Computed values

Calculations on PtPBr (space group P3m1) with r2SCAN+rVV10 yield a mean density of states in a window of roughly ±0.4 eV centred on EF of 0.089 states/eV per atom.

With GGA-PBEsol, we obtain for nitrogen incorporated on the carbon sublattice in CaC2-type lanthanum carbide (1 in every 16 substituted) a mean density of states in a window of roughly ±0.4 eV centred on EF of 0.330 states/eV per atom.

Calculations on SnSiGeC (space group Imm2) with r²SCAN yield a mean density of states in a window of roughly ±0.4 eV centred on EF of 0.295 states/eV per atom.

Calculations on NiCo2Si6 (space group Immm) with r2SCAN+rVV10 yield a mean density of states in a window of roughly ±0.4 eV centred on EF of 0.214 states/eV per atom.

Calculations on RuB2 (space group Pmmn) with LDA yield a mean density of states in a window of roughly ±0.4 eV centred on EF of 0.259 states/eV per atom.

Calculations on a neutral titanium monovacancy in TiSnTaS₆ (space group P3m1) (36-atom simulation cell) with GGA-PBEsol yield a mean density of states in a window of roughly ±0.4 eV centred on EF of 0.387 states/eV per atom.

With GFN1-xTB (tight binding), we obtain for boron incorporated on the silicon sublattice (site 1 of 3) in CSi₅ (space group C2/m) (dopant: B, 2.5%) a mean density of states in a window of roughly ±0.4 eV centred on EF of 0.181 states/eV per atom.

With GGA-PBE, we obtain for sodium incorporated on the zirconium sublattice in Zr₂Co₂In (space group P4/mbm) (dopant: Na, 12.5%) a mean density of states in a window of roughly ±0.4 eV centred on EF of 1.052 states/eV per atom.